DFT results

ordered W0.5Mo0.5N (space group No. 156), (11-20) surface plane, t_film = 7.3 Å by GGA-PBEsol => electron work function 4.2 eV
GeSb2Te4, neutral V(Ge) in a sheet, calculated in a cell of 28 atoms by WC (remark: doubtful) => total spin moment ms of the cell 0.032 μ_B
6H-ZnS by HSE06@PBE => computed band-gap energy 3.3 eV [observed: band gap 3.84 eV (6H)]
CrCo2Si (space group Fm-3m), (110) surface, 7.9 Å film by GGA-PBEsol => surface energy γ 2.5 J/m^2
AlGaSbBi (space group No. 24) by PET-OMat-S+D3(BJ) (machine-learned potential) => volume per atom 31 A^3/atom
Co-Fe compound Co3Fe (space group No. 221), (111) surface plane, t_film = 4.0 Å by GGA-PBEsol => mean nearest-neighbour (NN) spacing 2.386 Å, geometric slab thickness excluding atomic radii 1.950 Å, separation of the closest pair of atoms 2.380 Å
α-quartz GeO2 (space group P3221), (0001) surface, 9.6 Å film by PBE+D3(BJ) => electron affinity 4.8 eV
Pt3SSe5 (space group No. 156), Sb(S), substitution level 1/4 by GGA-PBE (remark: doubtful: it includes the strain energy of another functional's geometry) => substitutional energy 0.0 eV
Li-Ag compound LiAg (space group No. 166), (10-10) surface plane, t_film = 4.2 Å by GGA-PBEsol => density of electronic states g(E) within roughly 0.2 eV on either side of the Fermi level 0.403 states/eV per atom
TaW3S8 (space group Pmm2), neutral S vacancy (site 4 of 4), 24-atom cell, from the pure elements by GGA-PBEsol (remark: doubtful: it includes the strain energy of another functional's geometry) => defect formation energy 3.3 eV
Ta6CN2 (space group No. 149), neutral V(N) (site 1 of 2), calculated in a cell of 27 atoms by r²SCAN => density of electronic states g(E) within roughly 0.4 eV on either side of the Fermi level 0.426 states/eV per atom
ordered Cd0.75Hg0.25Te0.5S0.5 (space group No. 8) by SevenNet-l3i5 (machine-learned potential) => formation energy from the elements -0.4 eV/atom
chalcopyrite InAgS2, Hg(Ag), substitution level 1/8 by r²SCAN => unit-cell parameter a 5.918 Å, lattice constant c 11.41 Å, avg. dopant–NN distance (4 neighbors) 2.643 Å, volume change per atom 1.638 %
ordered Ge0.25Si0.75C (space group No. 156), In(Si) (site 2 of 3), dopant: In, 8.33% by GGA-PBE => computed largest energy gap near the Fermi level 1.698 eV, computed HOMO-LUMO gap 0.000 eV
magnesium zinc cadmium oxide Mg2ZnCd3O6 (space group No. 8) by SevenNet-l3i5 (machine-learned potential) => formation energy from the elements -1.6 eV/atom
ordered ZnS0.25Se0.5Te0.25 (space group No. 156), (11-20) surface plane, t_film = 8.0 Å by GGA-PBEsol => electron affinity 3.6 eV